Compound  Symmetry  System  Functional  Formation energy per atom [eV/atom]
W4Ga  Fmmm, #69  -  r²SCAN  0.03
PaCuC  P42/mmc, #131  spin-restricted  r²SCAN  -0.07